cubic Ba2LaNbO6 in Fm-3m by PBEsol -> computed smallest direct gap 3.138 eV
trigonal InAl2P3 in P3m1 by RPBE -> computed smallest direct gap 2.121 eV
monoclinic AlBP2 in Pm by PBE0@PBE -> computed smallest direct gap 2.028 eV
trigonal strontium cerium oxide in P3m1 by PBEsol -> computed smallest direct gap 1.952 eV